DFT results

We ran r2SCAN+rVV10 on Er-substituted AlN in the rocksalt structure (Er cation-site fraction 25%) (stress-free, one quasi-random Al36Er12N48 cell) and found that its ECN of Al is 5.2, its average bond length of Al is 2.044 Å, its ECN of Er is 5.8, its average bond length of Er is 2.285 Å, its ECN of N is 5.0 and its average bond length of N is 2.080 Å. We ran r2SCAN+rVV10 on AlN (wurtzite), Zn content 16.7% and V content 8.33% of cation sites (stress-free, one quasi-random Al36Zn8V4N48 cell) and found that its ECN of Al is 3.9, its average bond length of Al is 1.887 Å, its ECN of Zn is 3.9, its average bond length of Zn is 2.011 Å, its ECN of V is 3.9 and its average bond length of V is 1.819 Å. When wurtzite AlN with Si on 4.17% of the cation sites and C on 4.17% of the anion sites (stress-free, one quasi-random Al46Si2C2N46 cell) is calculated with r2SCAN+rVV10, the ECN of Al is 4.0, the average bond length of Al is 1.893 Å, the ECN of Si is 4.0, the average bond length of Si is 1.798 Å, the ECN of N is 4.0 and the average bond length of N is 1.888 Å. We ran r2SCAN+rVV10 on AlN in the NaCl (B1) structure containing 25% zinc and 12.5% vanadium on the metal sites (stress-free, one quasi-random Al30Zn12V6N48 cell) and found that its ECN of Al is 5.8, its average bond length of Al is 2.031 Å, its ECN of V is 4.4, its average bond length of V is 1.912 Å, its ECN of Zn is 5.8 and its average bond length of Zn is 2.134 Å. We ran r2SCAN+rVV10 on Sc-substituted AlN in the zinc blende structure, with a Sc cation site fraction of 16.7% (stress-free, one quasi-random Al40Sc8N48 cell) and found that its ECN of Al is 4.0, its average bond length of Al is 1.901 Å, its ECN of Sc is 4.0, its average bond length of Sc is 2.060 Å, its ECN of N is 3.9 and its average bond length of N is 1.918 Å. We ran r2SCAN+rVV10 on layered hexagonal (held flat) AlN with Zn on 18.8% of the cation sites and compensating vacancies on 6.25% of the N sites (stress-free, one quasi-random Al39Zn9N45 cell) and found that its ECN of Al is 4.4, its average bond length of Al is 1.934 Å, its ECN of Zn is 4.0, its average bond length of Zn is 2.029 Å, its ECN of N is 4.5 and its average bond length of N is 1.946 Å. We ran r2SCAN+rVV10 on Zn/Ta co-substituted AlN in the layered hexagonal phase, kept flat, with cation-site fractions of 16.7% and 8.33%, respectively (stress-free, one quasi-random Al36Zn8Ta4N48 cell) and found that its ECN of Al is 4.5, its average bond length of Al is 1.949 Å, its ECN of Zn is 4.5, its average bond length of Zn is 2.063 Å, its ECN of Ta is 4.7 and its average bond length of Ta is 2.003 Å. We ran r2SCAN+rVV10 on AlN (wurtzite), Li content 16.7% and P content 16.7% of cation sites (stress-free, one quasi-random Al32Li8P8N48 cell) and found that its ECN of Al is 3.6, its average bond length of Al is 1.865 Å, its ECN of Li is 3.5, its average bond length of Li is 1.970 Å, its ECN of P is 3.6 and its average bond length of P is 1.658 Å. We ran r2SCAN+rVV10 on wurtzite AlN with Hf on 2.08% of the cation sites and C on 2.08% of the anion sites (stress-free, one quasi-random Al47HfCN47 cell) and found that its ECN of Al is 4.0, its average bond length of Al is 1.893 Å, its ECN of Hf is 4.1, its average bond length of Hf is 2.068 Å, its ECN of N is 4.0 and its average bond length of N is 1.894 Å. When Al$_{0.75}$Sc$_{0.25}$N (wurtzite), Ca content 8.33% and Ti content 8.33% of cation sites (stress-free, one quasi-random Al28Sc12Ti4Ca4N48 cell) is calculated with r2SCAN+rVV10, the ECN of Al is 3.9, the average bond length of Al is 1.905 Å, the ECN of Ti is 3.9, the average bond length of Ti is 1.930 Å, the ECN of Sc is 4.0 and the average bond length of Sc is 2.092 Å. When wurtzite AlN with B on 4.17% of the cation sites ((0001) film at +2% biaxial strain, one quasi-random Al46B2N48 cell) is calculated with r2SCAN+rVV10, the ECN of Al is 4.0, the average bond length of Al is 1.905 Å, the ECN of B is 3.9, the average bond length of B is 1.680 Å, the ECN of N is 3.9 and the average bond length of N is 1.888 Å. When AlN (wurtzite), Mg content 8.33% and Zr content 8.33% of cation sites ((0001) film at +3% biaxial strain, one quasi-random Al40Mg4Zr4N48 cell) is calculated with r2SCAN+rVV10, the ECN of Al is 3.9, the average bond length of Al is 1.921 Å, the ECN of Mg is 4.0, the average bond length of Mg is 2.091 Å, the ECN of Zr is 4.1 and the average bond length of Zr is 2.085 Å. When wurtzite AlN containing 4.17 at.% antimony relative to total cations (stress-free, one quasi-random Al46Sb2N48 cell) is calculated with r2SCAN+rVV10, the ECN of Al is 4.0, the average bond length of Al is 1.897 Å, the ECN of Sb is 3.1, the average bond length of Sb is 2.094 Å, the ECN of N is 3.9 and the average bond length of N is 1.900 Å. We ran r2SCAN+rVV10 on monoclinic (P21/c) HfO$_{2}$ where Al and Ti occupy 6.25% and 3.12% of the cation sites and compensating vacancies occupy 1.56% of the O sites (stress-free, one quasi-random Hf29Al2TiO63 cell) and found that its ECN of Al is 5.2, its average bond length of Al is 1.923 Å, its ECN of Hf is 6.5, its average bond length of Hf is 2.115 Å, its ECN of Ti is 5.1 and its average bond length of Ti is 1.960 Å. We ran r2SCAN+rVV10 on rutile TiO$_{2}$ with 1 Ti replaced by Al and 1 by Ta in a supercell of 8 formula units (lowest arrangement found, stress-free, space group Cm) (remark: not checked against measurements) and found that its ECoN(Al) is 6, its maximum Al displacement from the ideal position is 0.01 Å, its average Ta bond length is 1.975 Å, its shortest Ta–ligand distance is 1.954 Å, its ECoN(Ta) is 6 and its maximum Ta displacement from the ideal position is 0.04 Å. When wurtzite AlN containing 8.33 at.% gadolinium relative to total cations ((0001) film at +1% biaxial strain, one quasi-random Al44Gd4N48 cell) is calculated with r2SCAN+rVV10, the ECN of Al is 4.0, the average bond length of Al is 1.909 Å, the ECN of Gd is 4.1, the average bond length of Gd is 2.232 Å, the ECN of N is 3.8 and the average bond length of N is 1.916 Å. When wurtzite Al$_{0.67}$Sc$_{0.33}$N with Be on 18.8% of the cation sites and compensating vacancies on 6.25% of the N sites (stress-free, one quasi-random Al23Sc16Be9N45 cell) is calculated with r2SCAN+rVV10, the ECN of Al is 3.9, the average bond length of Al is 1.893 Å, the ECN of Sc is 4.2, the average bond length of Sc is 2.102 Å, the ECN of Be is 2.9 and the average bond length of Be is 1.693 Å. When Al-doped monoclinic HfO$_{2}$ (P21/c) with 6.25% of cation sites doped, charge-compensating O vacancies on 1.56% of O sites and uncompensated O vacancies on a further 3.12% (stress-free, one quasi-random Hf30Al2O61 cell) is calculated with r2SCAN+rVV10, the ECN of Al is 5.2, the average bond length of Al is 1.919 Å, the ECN of Hf is 6.4, the average bond length of Hf is 2.116 Å, the ECN of O is 3.3 and the average bond length of O is 2.103 Å. We ran r2SCAN+rVV10 on vacancy-compensated Al-doped HfO$_{2}$ (monoclinic, P21/c) with 12.5% Al on cation sites and 3.12% vacancies on O sites (clamped to the polar phase's (001) plane at 0% biaxial strain, in its own lowest orientation, one quasi-random Hf28Al4O62 cell) and found that its ECN of Al is 5.4, its average bond length of Al is 1.927 Å, its ECN of Hf is 6.5, its average bond length of Hf is 2.116 Å, its ECN of O is 3.3 and its average bond length of O is 2.087 Å. We ran r2SCAN+rVV10 on monoclinic (P21/c) ZrO$_{2}$ where Al and Y occupy 6.25% and 6.25% of the cation sites and compensating vacancies occupy 3.12% of the O sites (stress-free, one quasi-random Zr28Al2Y2O62 cell) and found that its ECN of Al is 5.2, its average bond length of Al is 1.914 Å, its ECN of Zr is 6.5, its average bond length of Zr is 2.132 Å, its ECN of Y is 6.8 and its average bond length of Y is 2.262 Å. When zinc-blende Al$_{0.67}$Sc$_{0.33}$N co-doped with 2.08% Ca on the cation sublattice and 2.08% O on the anion sublattice (stress-free, one quasi-random Al31Sc16CaN47O cell) is calculated with r2SCAN+rVV10, the ECN of Al is 4.0, the average bond length of Al is 1.912 Å, the ECN of Sc is 4.0, the average bond length of Sc is 2.072 Å, the ECN of Ca is 4.0 and the average bond length of Ca is 2.227 Å. We ran r2SCAN+rVV10 on Zn/Ti co-doped zinc-blende AlN (16.7% Zn and 16.7% Ti, as fractions of cation sites) (stress-free, one quasi-random Al32Zn8Ti8N48 cell) and found that its ECN of Al is 4.0, its average bond length of Al is 1.891 Å, its ECN of Ti is 4.0, its average bond length of Ti is 1.919 Å, its ECN of Zn is 3.9 and its average bond length of Zn is 2.023 Å. When wurtzite AlN doped with 41.7% Sc on the cation sites, with the dopants aligned in continuous columns along the c axis (stress-free, Al28Sc20N48 cell) is calculated with r2SCAN+rVV10, the ECN of Al is 4.0, the average bond length of Al is 1.902 Å, the ECN of Sc is 4.0, the average bond length of Sc is 2.091 Å, the ECN of N is 3.8 and the average bond length of N is 1.959 Å. We ran r2SCAN+rVV10 on wurtzite AlN containing 16.7 at.% indium relative to total cations ((0001) film at +1% biaxial strain, one quasi-random Al40In8N48 cell) and found that its ECN of Al is 4.0, its average bond length of Al is 1.909 Å, its ECN of In is 4.0, its average bond length of In is 2.125 Å, its ECN of N is 3.8 and its average bond length of N is 1.927 Å. We ran r2SCAN+rVV10 on layered hexagonal AlN, held flat (clamped to the wurtzite phase's (0001) plane at -2% biaxial strain) and found that its ECN of Al is 3.2, its average bond length of Al is 1.768 Å, its ECN of N is 3.2 and its average bond length of N is 1.768 Å. When monoclinic (P21/c) Hf0.5Zr0.5O2 with Al on 6.25% of the cation sites, Ce on 3.12% of the cation sites and compensating vacancies on 1.56% of the O sites (stress-free, one quasi-random Zr15Hf14Al2CeO63 cell) is calculated with r2SCAN+rVV10, the ECN of Al is 5.3, the average bond length of Al is 1.934 Å, the ECN of Hf is 6.6, the average bond length of Hf is 2.124 Å, the ECN of Zr is 6.6 and the average bond length of Zr is 2.135 Å. When wurtzite AlN with B on 8.33% of the cation sites ((0001) film at +1% biaxial strain, one quasi-random Al44B4N48 cell) is calculated with r2SCAN+rVV10, the ECN of Al is 4.0, the average bond length of Al is 1.892 Å, the ECN of B is 4.0, the average bond length of B is 1.668 Å, the ECN of N is 3.8 and the average bond length of N is 1.860 Å. We ran r2SCAN+rVV10 on AlN (wurtzite), Mg content 8.33% and V content 4.17% of cation sites (stress-free, one quasi-random Al42Mg4V2N48 cell) and found that its ECN of Al is 4.0, its average bond length of Al is 1.889 Å, its ECN of Mg is 4.0, its average bond length of Mg is 2.034 Å, its ECN of V is 3.9 and its average bond length of V is 1.816 Å. We ran r2SCAN+rVV10 on wurtzite AlN with Mg on 12.5% of the cation sites and Hf on 12.5% of the cation sites, with the dopants filling whole columns along c (stress-free, Al36Mg6Hf6N48 cell) and found that its ECN of Al is 4.0, its average bond length of Al is 1.897 Å, its ECN of Hf is 4.1, its average bond length of Hf is 2.059 Å, its ECN of Mg is 3.9 and its average bond length of Mg is 2.062 Å. When rock-salt Al$_{0.75}$Sc$_{0.25}$N with 6.25% of the cations replaced by Mg and 2.08% of the N atoms removed for charge neutrality (stress-free, one quasi-random Al33Sc12Mg3N47 cell) is calculated with r2SCAN+rVV10, the ECN of Al is 5.7, the average bond length of Al is 2.051 Å, the ECN of Sc is 5.8, the average bond length of Sc is 2.157 Å, the ECN of Mg is 5.5 and the average bond length of Mg is 2.135 Å. When wurtzite Al$_{0.75}$Sc$_{0.25}$N containing 8.33 at.% yttrium relative to total cations ((0001) film at 0% biaxial strain, one quasi-random Al32Sc12Y4N48 cell) is calculated with r2SCAN+rVV10, the ECN of Al is 4.0, the average bond length of Al is 1.910 Å, the ECN of Y is 4.1, the average bond length of Y is 2.205 Å, the ECN of Sc is 4.0 and the average bond length of Sc is 2.086 Å. We ran r2SCAN+rVV10 on Ca/Hf co-doped zinc-blende AlN (25% Ca and 25% Hf, as fractions of cation sites) (stress-free, one quasi-random Al24Ca12Hf12N48 cell) and found that its ECN of Al is 3.9, its average bond length of Al is 1.922 Å, its ECN of Hf is 3.9, its average bond length of Hf is 2.050 Å, its ECN of Ca is 3.9 and its average bond length of Ca is 2.294 Å.